Calculated properties

| Crystal | Space group | System | Theory | Result | measured |
|---|---|---|---|---|---|
| MoWO₆ | P1̄ | (001) surface | r2SCAN+U | ionization potential 7.85 eV | - |
| Sc₂PbTe₃Se | R3m | - | r²SCAN | mean atomic volume 30.9 A^3/atom | - |
| NdTiTaO6 | Pna21 | - | r²SCAN | bulk modulus B0 188 GPa | - |
| Li2BeSiO4 | P21/c | - | HSE | calculated energy band gap 7.74 eV | - |
| Si₃As₄ | C2/m | - | HSE | calculated energy band gap 0.96 eV | - |
| YScTe2SeS | P1 | - | HSE | calculated energy band gap 0.62 eV | - |
| Cs4Ba3Bi(CO3)4SeF3 | Pmm2 | - | rev-vdW-DF2 | E_f -2.21 eV/atom | - |
| BN | F4̄3m | temperature: 300 | r2SCAN+rVV10 | κL along the highest-κ direction at 300 K (r2SCAN, BTE) 867.87 W/(m K); Tr(κL)/3 of the isotopically pure material at 300 K (BTE, r2SCAN functional) 1913.15 W/(m K); τ_4ph⁻¹/τ_tot⁻¹ for heat-carrying modes (r2SCAN-BTE, T = 300 K) 1.0 %; MFP below which phonons contribute 50% of κ_lat at 300 K (r²SCAN, BTE) 324.8 nm; a-axis lattice thermal conductivity at 300 K (r2SCAN, phonon BTE) 867.87 W/(m K); phonon thermal conductivity along b at 300 K from r²SCAN Boltzmann transport calculations 867.87 W/(m K) | thermal conductivity = 600 W/(m K) (cubic, polycrystal) |
| Bi2MnHfO6 | R3 | - | r2SCAN+U | net spin moment 0.00 Bohr magnetons per atom | - |
| Zn₃Pt | Pm3̄m | (221) surface | r²SCAN | work function Φ 4.49 eV | - |
| Ti₄Sc₇N₁₂ | P1̄ | (21̄2) surface | r²SCAN | work function Φ 2.92 eV | - |
| Sn₇TiMg₈N₁₆ | P1 | - | r²SCAN | bulk modulus B0 134 GPa | - |